Computed values

Co/Si-terminated CoSi$_{2}$(110) with one outermost Co atom replaced by In, optimized geometry has In off its nominal site; rev-vdW-DF2 (remark: this method missed its lab check on pure metals); substitution energy of In for Co (In referenced to gas-phase InH$_{3}$ minus 3/2 H$_{2}$, Co to ferromagnetic bulk Co) -1.46 eV; E$_{segr}$ from a like site at 3.8 Å depth to this site (negative if exothermic) -3.21 eV
(001)-oriented anatase TiO$_{2}$ after surface hydroxylation (4.7 × 10¹⁴ terminal OH groups/cm²), C atom (in C4H10AlO; bonded to H, O and 2 C) of the adsorbed product of the step O-H* + AlMe2(OiPr) → O-AlMe(OiPr)* + CH4, surface concentration Γ = 0.78 nm⁻²; r²SCAN on r²SCAN+rVV10 geometries (remark: the real surface's full reconstruction is left out; the product may have lower forms); ground-state partial charge on C from Bader analysis 0.48 e; Q$_{Bader}$ of C (final state, incl. core-hole charge) -0.58 e; Bader electrons gained by the adsorbate upon core-hole creation (overestimates the charge transfer) 0.10
Si(100)-(2×1) with the dangling bond of each dimer atom saturated by H, band of the Si-H stretch of SiH bonded to three Si (4 modes per cell) at the reacting site after the step Si-H* + MoOCl4 → Si-MoOCl3* + HCl, cell covering 1.2 square nanometres; r²SCAN+rVV10 (remark: the product may have lower forms); average length of the stretching bonds 1.488 angstrom; longitudinal Cartesian force constant between the bonded atoms 16.5 eV/Å²
gas-phase ion-pair formation e⁻ + TeMe(NEt2) → TeMe⁻ + NEt2⁺ (rearranged) + e⁻; r²SCAN-D4//ωB97X-D3(BJ) (remark: not checked against measurements); reaction threshold energy from thermochemistry at 0 K 5.08 eV
4H-SiC (space group P63mc), F on C's site next to vanadium (V, which isn't a vacancy) on Si's site, 4H polytype, charge +3, spin 1/2, on the quasi-cubic site of C and the quasi-cubic site of Si, about C1 symmetry, nucleus: Si with 4 C at 1.85 to 1.94 Å and 1 V at 2.62 Å, 2.62 Å from the atom with the most spin; HSE (remark: the isotropic part lacks core polarization); A$_{iso}$(²⁹Si) -33.1 MHz; anisotropic ²⁹Si hyperfine constant b (A∥ = a + 2b) -1.15 MHz
reaction intermediate for oxidation of the Ga-P bond in Ga(OH)$_{2}$(H$_{2}$O)-PH$_{2}$ (GaP cluster) by aqueous Br$_{2}$, 3 further explicit waters, etchant at 1 mol/L, multistep oxidation; at this point: with the bond whole and no new group other than water on the metal after the oxidant has split; ωB97M-V/SMD//B3LYP-D4; Wiberg bond index of the Ga–P bond to the leaving group 0.30; charge of the central Ga in Knizia's intrinsic atomic orbital scheme 1.23 e; IAO-derived partial atomic charge on the P being displaced 0.34 e
outward F diffusion at Ir(111), the most weakly bound atom of an adsorbed layer of 10.3 F atoms/nm² (6 per cell), with the others left on the surface, from its most stable site 2.15 to 4.3 Å deep to that on the surface; RPBE on rescaled rev-vdW-DF2 geometries (remark: not checked against measurements; the saddle leads to a state with a displaced host atom; not the effective barrier, as the route passes a lower minimum that would trap the atom); transition-state energy relative to the initial state, excluding zero-point energy -0.03 eV
gas-phase abstraction Cu(P(CH3)3)Cp + CH3 → Cu(P(CH2)(CH3)2)Cp + CH4; r²SCAN-D4//ωB97X-D3(BJ) (remark: the same calculation in ωB97M-V missed its lab check on transition metals' reaction enthalpies); ΔH$_{rxn}$ at 298 K -24.3 kJ/mol
gas-phase ligand exchange Ni(CH2CHCH2)Cp + Ga(CH3)3 → Ni(CH3)Cp + Ga(CH2CHCH2)(CH3)2; ωB97M-V on a saddle from the learned potential OrbMol-v2 (remark: not checked against measurements; DFT didn't confirm this saddle); E$_{el}$(TS) − E$_{el}$(separated reactants) for singlet step 1 of 2 32.3 kJ/mol
the reaction HBr* → Br* + H* on Si-terminated tetragonal MoSi2(112) precovered with 6.5 Br per nm², 1.24 nm² cell; RPBE//rev-vdW-DF2 (remark: the surface itself rearranges; the layer has a lower arrangement that the search missed); forward barrier E$_{a}$,fwd, referenced to the adsorbed reactant 1.00 eV
copper (space group Fm$\bar{3}$m), Co-Mn complex formed by replacing two Cu atoms with one Co and one Mn, supercell of 108 sites, pair 4.38 Å apart on sites 4.37 Å apart with 2 host neighbours in common, moments aligned parallel; r²SCAN (remark: this method missed its lab check on indium's pairs in Cu and Ag; a lower filling of the d orbitals may be missing); pair binding energy (positive when binding is favorable) 0.014 eV
Si$_{0.5}$Ge$_{0.5}$(100)-p(2×2) (clean, buckled dimers), one impact of a neutral 50 eV Ar atom, incident at 55° from the normal, on a line that passes 1.65 Å from Ge at the top and 1.99 Å from Ge 1.5 Å below the top, slab at 0 K; r²SCAN+rVV10 on r²SCAN geometries (remark: not checked against measurements; not converged with the k-mesh; one trajectory, not a mean); E(relaxed slab) + E(departed species at rest) − E(initial slab) − E(free projectile) 2.80 eV
N2H4* → 2 NH2* on Cl-precovered Mo(321) (7.2 Cl/nm²), slab cell with a surface area of 1.11 nm²; RPBE//rev-vdW-DF2 (remark: any barrier to entering the layer is left out); transition-state level on the energy profile, with the gas-phase reactant as zero -0.09 eV
boron phosphide (space group F$\bar{4}$3m), N_P substitutional defect at a 30° Shockley partial with B core, Burgers vector 1/6⟨112⟩, line along ⟨110⟩, glide plane (111), core structure: glide set, with its core atoms paired along the line, one defect per 12.8 Å of line; r²SCAN (remark: this method missed its lab check in Si); E$_{b}$ to the dislocation (E$_{b}$ > 0 attractive), E$_{F}$ − E$_{VBM}$ = 0.15 eV 0.62 eV; E$_{b}$ to the dislocation (E$_{b}$ > 0 attractive), E$_{F}$ − E$_{VBM}$ = 1.15 eV 0.62 eV
amorphous Al$_{2}$O$_{3}$/amorphous SiO$_{2}$ heterostructure, O atom (bonded to 4 Al at 1.82 to 1.99 Å; 4.8 Å from the defect's centre; 1.6 Å into the amorphous Al2O3 from the interface) at an O vacancy with added 2 F (charge 0; 1.8 Å into the amorphous Al2O3 from the interface) in a stack; PBEsol ΔSCF on HSE06 geometries (remark: atoms' shifts narrowly missed their lab check; one small model of the interface; includes a wider rearrangement of the stack); change in the same atom's O 1s binding energy on introducing the defect 0.45 eV; O 1s binding-energy shift excluding final-state screening, vs. the same atom with no defect 0.33 eV; O 1s ΔBE, final-state part (with defect minus without, same atom) 0.12 eV
rutile GeO$_{2}$ (P42/mnm) doped with Sb on 4.17% of the Ge sites (1.5×10²¹ cm⁻³), periodic dopants in charge state q = 0, undoped lattice parameters from r2SCAN; r²SCAN (remark: the same calculation in HSE06 missed its lab check); SOC-induced change in the optical effective mass (undoped host, rigid-band approximation, same electron concentration) 0.0 %
Al$_{3}$Ir (space group P6$_{3}$/mmc), unsupported nanowire of diameter 0.95 nm with its axis along [2$\bar{1}$$\bar{1}$0], made, longitudinal transport at 300 K, one 20-atom Al$_{15}$Ir$_{5}$ unit per period; r²SCAN (remark: not checked against measurements; another spin state competes); ballistic conductance 4.14 G₀; conductance per unit cross-section in the ballistic limit 0.449 ×10¹⁵ S/m²; (G$_{bal}$/A)/(G$_{bal}$/A)_bulk 1.91; bulk-normalized conductivity (CRTA, same τ as bulk) 1.26
rock-salt ZnO doped with 8.33 at.% Mn (cation basis), cell and ions relaxed to zero stress, single Zn$_{44}$Mn$_{4}$O$_{48}$ SQS cell; HSE06 on r²SCAN+rVV10 geometries (remark: this method missed its lab check); computed band gap E$_{g}$ (counting any defect levels) 1.61 eV
HfF$_{4}$ ($\bar{1}$11) surface, ligand transfer F* + SiCl2(CH3)2 → Cl* + SiFCl(CH3)2, which hands Cl to a top Hf atom (originally bonded to 6 F), simulation cell with a 1.78 nm² cross-section parallel to the surface; r²SCAN+rVV10; ΔE$_{ZPE}$ for the barrier measured from the adsorbed state 0.00 eV; difference in zero-point vibrational energy between the transition state and the separated reactants 0.04 eV; zero-point energy contribution to the adsorption energy prior to reaction 0.04 eV; zero-point contribution to the reaction energy with reactants and products both at infinite separation 0.01 eV
Al4Sb3As (space group P-43m), interstitial Ag, an ordered alloy, in the growth that favours it most, with chemical potentials relative to the elements of 0 eV for Ag; r²SCAN+rVV10 with HSE06 band edges (remark: a lower state may be missing; not checked against measurements); defect formation energy of the +1 charge state for E$_{F}$ at the valence band edge 0.41 eV; energy of defect formation with the Fermi level at the gap centre 1.12 eV
amorphous-phase Ga$_{2}$O$_{3}$, O atom (bonded to 3 Ga; 3.26 Å from the defect) at an O vacancy holding one H (charge -1; as H on metal; the missing O was bonded to 3 Ga; nearest metals Ga at 1.7 Å, Ga at 1.9 Å, Ga at 2.1 Å, Ga at 3.1 Å and Ga at 3.3 Å); LAK on r²SCAN geometries (remark: such values missed their lab check; a learned potential made the glass; metals trap two of the electrons; includes a lasting rearrangement of the glass); electric quadrupole coupling constant C_Q of the O-17 nucleus 4.54 MHz
SiCl$_{4}$* dissociation to SiCl$_{3}$* and Cl* on C$_{6}$H$_{6}$-precovered (1.7 nm⁻²), Si-terminated C54-TiSi$_{2}$(111), 1.82 nm² of surface per periodic cell; rev-vdW-DF2 (remark: this method missed its lab check on clean surfaces' barriers); forward barrier E$_{a}$,fwd, referenced to the adsorbed reactant 0.53 eV; transition-state level on the energy profile, with the gas-phase reactant as zero 0.02 eV
rhombohedral barium titanate, $\mathrm{Mo_{Ba}}$; r²SCAN with HSE06 band edges (remark: a charge may not be stable); 0–0 transition energy for hole capture starting from charge state +3 2.06 eV; relaxation energy E$_{rel}$ (hole capture, initial charge +3) 0.88 eV; average phonon energy for hole capture in charge state +3 68 meV; lower bound on the Huang–Rhys factor S for hole capture in charge state +3 12.9; classical barrier for nonradiative hole capture in charge state +3 0.39 eV; emission linewidth at room temperature for hole capture by the +3 charge state 0.62 eV
wurtzite aluminum nitride (space group P6$_{3}$mc), $\mathrm{B_{Al}}$–$\mathrm{Zr_{Al}}$ complex, charge -1, spin 1, about Cs symmetry, nucleus: Al with 4 N at 1.83 to 1.92 Å, 3.45 Å from the atom with the most spin, mean of 2 alike; PBEsol on HSE06 geometries (remark: sensitive to the k-mesh); quadrupole coupling constant C$_{Q}$(²⁷Al) -5.58 MHz; N↑ − N↓ in the atom's Voronoi cell 0.017 electrons
aqueous conversion of [Hf(C5H7O2)2(OH)2(H2O)] (pentagonal bipyramidal, singlet, ligand bound by 4 carbonyl O) to [Hf(C5H7O2)2(OH)2] (octahedral, singlet, ligand bound by 4 carbonyl O), balanced by liquid water; ligand, in any protonation state: acetylacetonate; LC-ωPBE-D3(BJ)/SMD//B3LYP-D4 with no outer waters (remark: not checked against measurements); standard Gibbs energy difference (products − reactants) at 25 °C -21.7 kJ/mol
T-phase (P42/nmc) Hf$_{0.5}$Zr$_{0.5}$O$_{2}$ (101) film with 6 layers of metal ions and vacuum on both sides, indexed on a 3.6 × 3.6 × 5.2 Å cell, Hf and Zr in alternate planes, with 2 H2O taken up on each face, doped with 1 Sr for Hf and 1 O vacancy per 45 Å² cell, dopants in the middle layers; r²SCAN+rVV10 (remark: not checked against measurements); doping reaction energy (reactant: rock-salt SrO, by-product: monoclinic HfO$_{2}$) 0.066 eV per Sr
alpha-cristobalite SiO$_{2}$ (101) surface carrying 4.9 × 10¹⁴ single silanols/cm², band of the antisymmetric Si-O stretch of O bonded to C and Si (mixed with the skeletal bend at Si bonded to C and three O; 2 modes per cell) at the reacting site after the step O-H* + Si(nPr)(OMe)3 → O-Si(nPr)(OMe)2* + MeOH, cell covering 1.6 square nanometres; r²SCAN+rVV10 (remark: such values missed their lab check in r2SCAN+rVV10; the product may have lower forms); intensity-weighted band center in the harmonic approximation 816 cm^-1
wurtzite gallium nitride, $\mathrm{F_{N}}$–$\mathrm{Sc_{Ga}}$ complex, total magnetic moment 0 μB for q = +2 and 1 μB for q = +1; DD-r²SCAN (remark: one charge is never the lowest (negative U)); (2+/+) thermodynamic transition level above the valence band edge 2.91 eV; (2+/+) thermodynamic transition level below the conduction band edge 0.79 eV
Ge(001)-(2×1):H surface, apart from the reacting sites, reaction SiH2Cl2(g) → SiH2Cl* + Cl* (dissociative adsorption; SiH2Cl goes to the P atom and Cl to the Ge atom) at the two atoms of one dimer (bare Ge and bare P), cell cross-section 2.56 nm² parallel to the surface; HSE06-D3(BJ)//r²SCAN+rVV10 (remark: r2SCAN+rVV10 missed its lab check on barriers); activation barrier from the adsorbed state 0.39 eV; apparent barrier referenced to separated reactants -0.18 eV; reverse barrier height E$_{b}$,rev 0.32 eV; overall barrier height, largest energy difference between any state and a later, higher one 0.39 eV
Si$_{40}$C$_{44}$H$_{60}$ model of a-SiC:H at 42 at% H, reaction Si-C + HBr → Si-Br + H-C of one molecule with one Si-C bond, one representative site: d(Si–C) = 1.92 Å, attacked Si neighbors 4 C, leaving C neighbors 2 H + 2 Si, ∠Si–C–X = 103°, 109°, 120° from this bond; r²SCAN+rVV10 (remark: the glass is a bond-switching model); computed Γ-point band gap of the cell before the molecule is introduced 3.07 eV; computed Γ-point band gap of the supercell in the pre-reaction complex 3.06 eV; computed band gap E$_{g}$ of the simulation cell (Γ point, product) 2.70 eV
α-Al2O3 (space group R-3c), C on Al's site next to F on O's site, charge +1, spin 1/2, about C1 symmetry, nucleus: C with 3 O at 1.39 to 1.40 Å, part of the defect and with the most spin; PBEsol on HSE06 geometries; A$_{iso}$(¹³C) 333 MHz; dipolar ¹³C hyperfine coupling constant T (A∥ = a$_{iso}$ + 2T) 73.7 MHz; N↑ − N↓ in the atom's Voronoi cell 0.628 electrons
Co(0001) + 4.8 Cl/nm² (adsorbed on the bare surface), reaction 1/2 Cl2(g) → Cl(surface), simulation cell with a 0.63 nm² cross-section parallel to the surface; r²SCAN+rVV10 (remark: this method missed its lab check); mean differential reaction energy over the range from zero to this coverage -2.67 eV; mean energy of reaction for raising the coverage from 1.6 per nm² to this value -2.65 eV